| Crystal | Symmetry | System | Functional | Remark | Result |
|---|---|---|---|---|---|
| clean silicon (001) surface with a 2×1 reconstruction | - | reaction C2H2(g) → C2H2* (addition to dangling bonds; one C atom bonds to each site) at neighbouring atoms of two dimers in one row (bare Ge and bare Ge), 2.36 nm² surface cell | rev-vdW-DF2//r²SCAN+rVV10 | r2SCAN+rVV10 missed its lab check on barriers; a state with two lone dangling bonds may have a lower, spin-polarized form | activation barrier (from the adsorbed state) 0.20 eV; transition-state energy (relative to the separated reactants) -0.28 eV; reverse barrier 1.25 eV |
| columnar-ordered Sc-substituted wurtzite AlN (Sc on 50% of cation sites, filled columns parallel to the c axis) | - | mechanically free, Al24Sc24N48 cell, lowest of the unconstrained pathways found for reversing the polarization of 48 formula units | PBEsol | not checked against measurements | switching barrier 11.6 meV per formula unit |
| amorphous oxide with a metal composition of In:Ga:Zn = 4:2:3 | - | Zn atom (neighbours O at 1.90, 2.00, 2.02 and 2.05 Å; nearest metal Zn at 2.91 Å; 2.43 Å from the defect) at interstitial H (charge +1; as a hydroxyl; nearest metals Zn at 2.3 Å, Zn at 2.4 Å, Zn at 2.8 Å, In at 2.9 Å and Zn at 2.9 Å) | HSE06 ΔSCF on r²SCAN geometries | not checked against measurements; a learned potential made the glass; without the cell's charged background, about 0.2 eV higher per unit of positive charge | core-level Zn 2p binding-energy shift (relative to its element's mean in the defect-free film) 0.08 eV |
| adsorbed RuCl2(CO) on Ru(0001) with preadsorbed O at 9.8 atoms/nm² | - | surface cell area 1.02 nm² | r²SCAN+rVV10//rev-vdW-DF2 | the same calculation in rev-vdW-DF2 missed its lab check on clean surfaces; the layer rearranges into a higher form than its reference, and a lower one may exist; an adsorbed state may be short-lived | change in adsorption energy from the clean surface (positive if weaker) 1.52 eV |
| amorphous In-Ga-Zn oxide (In:Ga:Zn = 3:1:1) | - | O atom (neighbours In at 2.15 Å (which has 5 O), In at 2.25 Å (6 O), In at 2.27 Å (6 O), In at 2.52 Å (6 O); 2.76 Å from the defect) at interstitial H (charge -1; as H on metal; nearest metals Zn at 1.7 Å, In at 1.9 Å, In at 3.0 Å, In at 3.3 Å and Ga at 3.4 Å) | HSE06 ΔSCF on r²SCAN geometries | not checked against measurements; a learned potential made the glass; usually not the lowest form at this charge; without the cell's charged background, about 0.2 eV higher per unit of positive charge | core-level O 1s binding-energy shift (relative to its element's mean in the defect-free film) -0.92 eV |
| dissociation of adsorbed SiH2CH3 into SiHCH3* and H* on Si-terminated Mo5Si3(110) | - | - | harmonic transition-state theory on optB88-vdW//rev-vdW-DF2 | the same calculation in rev-vdW-DF2 missed its lab check on barriers; the barrier may be too low, as DFT didn't follow the whole path | log10 of the forward rate constant in s⁻¹ (200 °C) 6.3; log10 of the forward rate constant in s⁻¹ (300 °C) 7.4; log10 of the forward rate constant in s⁻¹ (400 °C) 8.3; log10 of the backward rate constant in s⁻¹ (300 °C, per site at unit coverages) 7.5 |
| e + MnF4 → F + MnF3+ + 2e (dissociative ionization, gas phase) | - | - | B2GP-PLYP-D3(BJ)//ωB97X-D3(BJ) | not checked against measurements | thermochemical threshold energy at 0 K 14.01 eV |
| otherwise hydrogen-covered germanium (001)-(2×1) surface | - | reaction SiCl4(g) → SiCl3* + Cl* (dissociative adsorption) at the two atoms of one dimer (bare Ge and bare Ge), 2.56 nm² surface cell | HSE06-D3(BJ)//r²SCAN+rVV10 | not checked against measurements | adsorption energy before reaction (negative if bound) -0.62 eV; reaction energy (from the separated reactants to the product) -2.05 eV |
| amorphous oxide with a metal composition of In:Ga:Zn = 5:1:6 | - | O atom (neighbours Zn at 1.95 Å (which has 4 O), Zn at 1.97 Å (4 O), In at 2.03 Å (5 O); 2.95 Å from the defect) at an O vacancy holding one H (charge -1; as H on metal; the missing O was bonded to 1 In, 1 Ga and 1 Zn; nearest metals Ga at 1.6 Å, In at 2.2 Å, Zn at 2.9 Å, In at 3.3 Å and In at 3.5 Å) | r2SCAN | such values missed their lab check; a learned potential made the glass; it may ionize in a larger cell; metals trap two of the electrons, and in HSE06 such forms are almost never as stable as charge +1; the sign means little, as η is near 1 | quadrupole coupling C_Q of ¹⁷O 4.62 MHz; field-gradient asymmetry η 0.92 |
| pristine copper (111) substrate | - | Cl atom (in Cl3Si; bonded to Si, and to Cu of the surface) of reacted SiCl4 (split into Cl3Si (on Cu) and Cl (on Cu)), surface coverage 1.14 nm⁻² | r²SCAN ΔSCF on r²SCAN+rVV10 geometries | not checked against measurements; other products may be lower | core-level Cl 2p3/2 binding-energy shift (relative to Cl bonded to Si in gaseous SiCl4, after adding the adsorbate-free surface's work function) -2.89 eV; initial-state part of the Cl 2p3/2 shift (relative to Cl bonded to Si in gaseous SiCl4, after adding the adsorbate-free surface's work function) -0.15 eV; final-state (screening) part of the Cl 2p3/2 shift (relative to Cl bonded to Si in gaseous SiCl4, after adding the adsorbate-free surface's work function) -2.74 eV |
| fluorinated monoclinic HfO2(-111), with 18.3 F per nm² | - | C atom (bonded to 3 H and C) of intact adsorbed EtSH, coverage 0.76 per nm² | r²SCAN ΔSCF on r²SCAN+rVV10 geometries | its lab check passed, but had no case like this; the surface is metastable, as it has a lower form; a bond of the surface opens | core-level C 1s binding energy (from the vacuum level of the adsorbate-free surface, calibrated to one measured line) 291.04 eV |
| 4H-SiC | P63mc, #186 | phosphorus atom occupying a silicon lattice site, 4H, Si(k) site, q = +1 | r2SCAN | - | on-site force constant of P (softest direction) 30.3 eV/Å²; on-site force constant of P (intermediate direction) 30.8 eV/Å²; on-site force constant of P (stiffest direction) 30.8 eV/Å² |
| gas-phase reaction Sn(OEt)2 → Sn(OH)(OEt) + C2H4 | - | - | transition-state theory on ωB97M-V//PBE0-D3(BJ) | not checked against measurements | log10 of the high-pressure rate constant in s⁻¹ (200 °C) -15.5; log10 of the high-pressure rate constant in s⁻¹ (300 °C) -10.3; log10 of the high-pressure rate constant in s⁻¹ (400 °C) -6.7 |
| loss of SiI3 from cyclo[CH(SiI3)CHCHCHCH](a) to give Cp(a) + SiI3(a) on δ-phase Ni2Si (Ni-terminated (100) surface, cell edges b < a < c) | - | - | harmonic transition-state theory on r²SCAN+rVV10//rev-vdW-DF2 | the same calculation in rev-vdW-DF2 missed its lab check on barriers | log10 of the forward rate constant in s⁻¹ (200 °C) 6.0; log10 of the forward rate constant in s⁻¹ (300 °C) 7.3; log10 of the forward rate constant in s⁻¹ (400 °C) 8.3; log10 of the backward rate constant in s⁻¹ (300 °C, per site at unit coverages) -7.5; log10 of the reaction probability per collision from the gas (300 °C) 0.0 |
| pre-reactive complex for gas-phase ligand exchange between RhCl(PF3)2 and Zn(C2H5)2 to form Rh(C2H5)(PF3)2 and Zn(C2H5)Cl | - | multiplicity = 1 | PW6B95-D3(BJ)//ωB97X-D3(BJ) | not checked against measurements | enthalpy at 298 K relative to the separated reactants -82.5 kJ/mol |
| NiAl | Pm-3m, #221 | step running along the [001] direction on the (110) facet, stepped (210) surface, 6.1 Å terraces separated by unreconstructed monolayer-high steps, edge termination favored by PBEsol at the middle of the chemical potential range, least coordinated site Al with 8 neighbors, 0.5 Al atoms per period above the bulk-plus-terrace count, evaluated for the Ni atom having 13 neighbors in a 2.98 Å radius | PBEsol | - | outward displacement from the bulk site (normal to the vicinal surface) 0.05 Å; mean change in its bond lengths from the bulk 0.3 %; centre of its occupied d states (relative to the Fermi level) -2.37 eV |